Simulation summary

monoclinic InNbO₆Sr₂ (P2₁/c) by HISS => calculated band gap 6.19 eV
monoclinic NbS₂SeSnTe (Cm) by r2SCAN-L => calculated band gap 0.00 eV